Computed values

formula & space group & case & method & theoretical E$_{gap}$ [eV] \\
\hline
Ta$_{5}$V$_{3}$N$_{8}$ & Fmm2, No. 42 & [001], [100] shear strain component = +2.25% & DFT (LDA) & 0.00 \\
TaRuO$_{4}$ & P2$_{1}$/c, No. 14 & uniaxial strain ∥ [001]: +2.4% & DFT-PBEsol & 0.00 \\